1. cubic ZnSe, Si dopant on a Zn site, +2 charge state, excluding phonon scattering by free carriers: HSE06 (partly with r²SCAN force constants) + T-matrix and Boltzmann transport (remark: the same calculation in r2SCAN missed its lab check on dopants that give free carriers; the defect's scattering is probably a little low) threshold defect concentration (lowering the lattice thermal conductivity at 300 K by 10%) 2.3e+19 cm⁻³, threshold defect concentration (lowering the lattice thermal conductivity at 300 K by 50%) 4.2e+20 cm⁻³
2. 4H-SiC (P63mc), Nb on Si's site, 4H polytype, quasi-cubic (k) Si site, charge -1, 2 unpaired electrons, no free-carrier scattering, averaged over directions: HSE06 (partly with r²SCAN force constants) + T-matrix and Boltzmann transport (remark: the same calculation in r2SCAN missed its lab check on dopants that give free carriers; the defect's scattering is probably a little low; leaves out scattering by the defect's spin or reorientation; rough, as its electronic state depends on the k-points) threshold defect concentration (lowering the lattice thermal conductivity at 300 K by 10%) 1.3e+18 cm⁻³, threshold defect concentration (lowering the lattice thermal conductivity at 300 K by 50%) 3.9e+19 cm⁻³
3. hydroxylated monoclinic HfO2 (-111) facet with 2.3 terminal OH and 2.3 μ-OH groups per nm², Hf atom (bonded to 4 O, and to 2 O of the surface) of intact adsorbed Hf(OtBu)4, areal coverage of 0.57 per square nanometer: r²SCAN ΔSCF on r²SCAN+rVV10 geometries (remark: its lab check passed, but had no case like this; its calibration, in a metal, may not carry over; less sure for a transition metal in a compound) core-level Hf 4f7/2 binding energy (from the vacuum level of the adsorbate-free surface, calibrated to one measured line) 21.37 eV
4. amorphous form of Ga2O3, O atom (bonded to 3 Ga at 1.88 to 1.92 Å), defect-free, melt-quenched sample 7: r²SCAN with semicore states (remark: such values missed their lab check; a learned potential made the glass) quadrupole coupling C_Q of ¹⁷O 6.42 MHz
5. missing O atom near the interface of SiO2 on a relaxed Si0.25Ge0.75(001) substrate, 0.1 Å into the Si0.25Ge0.75 from interface 1, total charge 0, reaction: Si-Si + H2 → Si-H + H-Si: RPBE (remark: one path at one site in one model; may include a change elsewhere in the stack; the reactants have a lower arrangement; not checked against measurements) forward barrier 2.13 eV, reaction energy (final less initial state) 0.32 eV
6. indium gallium oxide (amorphous, 1 In per 5 Ga), O atom (bonded to 1 In and 2 Ga; 2.79 Å from the defect) at an O vacancy holding one H (charge -1; as H on metal; the missing O was bonded to 1 In and 2 Ga; nearest metals In at 1.9 Å, Ga at 2.0 Å, Ga at 2.8 Å, Ga at 3.5 Å and Ga at 3.6 Å): HSE06 on r²SCAN geometries (remark: such values missed their lab check; a learned potential made the glass; it may ionize in a larger cell; metals trap two of the electrons, and in HSE06 such forms are almost never as stable as charge +1) quadrupole coupling C_Q of ¹⁷O 6.00 MHz
7. amorphous Si3N4 with 4.3 NH2 and 4.3 NH per nm², reaction NH2* + H2O2 → OOH* + NH3 (surface group's replacement), in-plane supercell area of 1.16 nm²: HSE06-D3(BJ)//r²SCAN+rVV10 (remark: one patch of a glass that a learned potential made) computed gap of the thin slab with its surface states (before the step) 4.34 eV, highest occupied level of the slab (before the step, relative to vacuum) -5.17 eV, lowest unoccupied level of the slab (before the step, relative to vacuum) -0.83 eV
8. HfSiO4 (I41/amd), vacancy of Si, charge +2, spin 2, about Cs symmetry, nucleus: O with 2 Hf at 2.08 to 2.13 Å and 1 O at 2.20 Å, with the most spin: r²SCAN on HSE06 geometries (remark: a lower, rearranged state exists; the state is in doubt; in a test radical the isotropic part was over 25% off the all-electron value) isotropic ¹⁷O hyperfine coupling a -26.3 MHz, axial ¹⁷O hyperfine coupling b (A∥ = a + 2b) -31.5 MHz